r2SCAN+rVV10 with the gap of HSE06, with independent particles predicts that Ga3Mo3Se11W (P321) has a largest principal refractive index at 1550 nm of 3.42.
r2SCAN+rVV10 with the gap of HSE06, with independent particles predicts that OsV2N6H6 (P63/mcm) has a largest principal refractive index at 1550 nm of 3.41.